Crystal & Symmetry & Method & Volume [Å³/atom] \\
\hline
Hf2GeO6 & P-31c & r2SCAN & 11.3 \\
Au2O2F6 & C222_1 & r²SCAN+rVV10 & 16.1 \\
praseodymium zinc manganese nitride (PrZn3MnN4) & P1 & r2SCAN & 12.4 \\
lanthanum platinum oxide (La2PtO5) & C2/c & r2SCAN & 14.6 \\
magnesium hafnium nitride (Mg4HfN4) & Pnnm & r2SCAN & 13.1 \\
nickel indium carbide (NiInC) & Pm & r2SCAN & 15.2 \\
copper nickel tungsten sulfide (Cu2NiWS6) & P6_3/mmc & r²SCAN+rVV10 & 16.5 \\
nickel vanadium oxide (Ni3VO5) & P-1 & r²SCAN+U & 9.9 \\
titanium iron ruthenium boride (Ti2FeRu5B2) & P4/mbm & r2SCAN & 12.3 \\
MnBaSbSe4 & P2_1/c & r2SCAN & 28.6 \\
lutetium molybdenum oxide (LuMoO3) & Cmcm & r2SCAN & 12.5 \\
YMgAsS & P3m1 & r²SCAN+rVV10 & 24.3 \\